First-principles data

When a Ga atom (bonded to 5 O; 3.79 Å from the defect) at interstitial H (charge +1; as a hydroxyl; nearest metals Ga at 2.5 Å, Ga at 2.6 Å, Ga at 2.6 Å, Ga at 3.1 Å and Ga at 3.2 Å) in amorphous indium gallium zinc oxide with an atomic ratio of In:Ga:Zn = 1:4:1 is calculated with LAK on r2SCAN geometries (remark: such values missed their lab check; a learned potential made the glass), the quadrupole coupling C_Q of ⁷¹Ga is 11.0 MHz.
When a Ga atom (bonded to 5 O; 3.97 Å from the defect) at an O vacancy (charge +2; the missing O was bonded to 3 Ga; nearest metals Ga at 1.9 Å, Ga at 2.6 Å, Ga at 2.8 Å, Ga at 3.0 Å and Ga at 3.0 Å) in gallium zinc oxide (amorphous, 5 Ga per 1 Zn) is calculated with HSE06 on r2SCAN geometries (remark: such values missed their lab check; a learned potential made the glass; includes a lasting rearrangement of the glass), the quadrupole coupling C_Q of ⁷¹Ga is -16.3 MHz.
We ran r2SCAN on a Ga atom (bonded to 5 O; 2.89 Å from the defect) at interstitial H (charge +1; as a hydroxyl; nearest metals Zn at 2.2 Å, Zn at 2.4 Å, In at 2.6 Å, Zn at 2.6 Å and Ga at 2.9 Å) in amorphous In-Ga-Zn oxide (In:Ga:Zn = 1:3:2) (remark: such values missed their lab check; a learned potential made the glass) and found that its quadrupole coupling C_Q of ⁷¹Ga is 31.8 MHz and its field-gradient asymmetry η is 0.40.
We ran r2SCAN on a Ga atom (bonded to 4 O; 2.45 Å from the defect) at an O vacancy holding one H (charge -1; as H on metal; the missing O was bonded to 2 In and 1 Ga; nearest metals In at 1.9 Å, Ga at 1.9 Å, In at 2.4 Å, Zn at 2.6 Å and Zn at 3.3 Å) in amorphous indium gallium zinc oxide with an atomic ratio of In:Ga:Zn = 2:1:3 (remark: such values missed their lab check; a learned potential made the glass; it may ionize in a larger cell; metals trap two of the electrons, and in HSE06 such forms are almost never as stable as charge +1) and found that its quadrupole coupling C_Q of ⁷¹Ga is 14.3 MHz and its field-gradient asymmetry η is 0.30.